DFT results

r²SCAN+rVV10 predicts that Cr2SI2 [#70] has a conduction band edge spin splitting of 0.41 eV.
r²SCAN+rVV10 predicts that potassium trifluorochromate(II) (KCrF3) [#140] has a conduction band edge spin splitting of 0.00 eV.
r²SCAN+rVV10 gives MnCoCs2F6 [#225] a conduction band edge spin splitting of 2.15 eV.
r²SCAN+rVV10 gives CrLuSe3 [#161] a conduction band edge spin splitting of 1.37 eV.
r2SCAN gives RbNiFeF6 [Imma] a conduction band edge spin splitting of 2.23 eV.
r2SCAN gives NaCrSe2 [R-3m] a conduction band edge spin splitting of 0.77 eV.
r2SCAN predicts that Ni2SiO4 [Fd-3m] has a conduction band edge spin splitting of 0.00 eV.